## Ti<sub>3</sub>MoC<sub>3</sub> (Cmcm), (001) surface plane, 4.3 Å thick layer
BEEF-vdW results
remark: doubtful
N(E) within ~0.2 eV of E<sub>F</sub>: 0.213 states/eV per atom

## Ta<sub>8</sub>Ni (I4/mmm), (110) surface plane, 20.2 Å thick layer
DFT (r2SCAN) results
N(E) within ~0.2 eV of E<sub>F</sub>: 0.974 states/eV per atom